Within HSE06 on r2SCAN+rVV10 geometries, antipolar orthorhombic (Pbca) ZrO2 with Si on 6.25% of the cation sites (clamped to the polar phase's (111) plane at -1% biaxial strain, in its own lowest orientation, one quasi-random Zr30Si2O64 cell) (remark: not checked against measurements) is found to have a calculated band gap Eg (counting any defect levels) of 5.10 eV.
Within HSE06 on r2SCAN+rVV10 geometries, ZrO2:Gd (Pca2₁, 6.25% cation-site substitution, 1.56% of O sites vacant for charge balance) ((111) epitaxial film, -2% biaxial strain, alloy modeled by one Zr30Gd2O63 SQS) (remark: not checked against measurements; the polar phase is strongly distorted; 4f levels left out) is found to have a calculated band gap Eg (counting any defect levels) of 5.34 eV.
wz-AlN with Sc on 33.3% of all cation sites, ordered into alternate cation layers along c (fully relaxed Al32Sc16N48 supercell) was studied in HSE06 on r2SCAN+rVV10 geometries (remark: this method missed its lab check), where its calculated band gap Eg (counting any defect levels) equals 4.79 eV.
wurtzite ZnO co-doped with Na (4.17% of cation sites) and In (4.17% of cation sites) (stress-free, Zn44Na2In2O48 SQS supercell, one configuration) was studied in r2SCAN (remark: the same calculation in HSE06 missed its lab check), where its calculated band gap Eg (counting any defect levels) equals 1.13 eV.
Within HSE06 on r2SCAN+rVV10 geometries, Mg/Ta co-doped rocksalt AlN with 4.17% Mg and 2.08% Ta on the cation sites (stress-free, Al45Mg2TaN48 SQS supercell, one configuration) (remark: this method missed its lab check) is found to have a calculated band gap Eg (counting any defect levels) of 3.36 eV.
polar orthorhombic (Pca21) Hf0.5Zr0.5O2 with Ti on 25% of the cation sites (stress-free, one quasi-random Hf12Zr12Ti8O64 cell) was studied in HSE06 on r2SCAN+rVV10 geometries (remark: not checked against measurements), where its calculated band gap Eg (counting any defect levels) equals 4.34 eV.
Within PBEsol, yttrium-doped tetragonal HfO2 (P42/nmc), 6.25% of cation sites, with O vacancies on 1.56% (compensating) plus 1.56% (uncompensated) of O sites (stress-free, Hf30Y2O62 SQS supercell, one configuration) (remark: not checked against measurements; the tetragonal cell is distorted, and is tetragonal only on average; the atoms moved further after the cell was relaxed, which leaves some stress) is found to have a calculated band gap Eg (counting any defect levels) of 1.45 eV.
Within r2SCAN+rVV10, tetragonal (P42/nmc) ZrO2 with Ba on 3.12% of the cation sites and Ta on 6.25% of the cation sites (stress-free, one quasi-random Zr29Ta2BaO64 cell) (remark: not checked against measurements) is found to have a calculated band gap Eg (counting any defect levels) of 4.20 eV.